DFT results

YbCdPb [P-62m] | r²SCAN | plasma energy 1.7 eV | root mean square Fermi speed 0.29 ×10⁶ m/s | coupling weighted logarithmic mean phonon energy 6.3 meV | coupling weighted root mean square phonon energy 8.3 meV | lambda times mean square phonon energy 17 meV² | phonon energy below which half of lambda lies 6.9 meV
Ni₂SbTe₂ [P6₃/mmc] | r²SCAN | plasma energy 3.4 eV | root mean square Fermi speed 0.47 ×10⁶ m/s | states of both spins at Fermi level 0.44 per eV per atom | electron phonon coupling lambda 0.32 | transport electron phonon coupling 0.33 | phonon energy below which half of the transport coupling lies 12 meV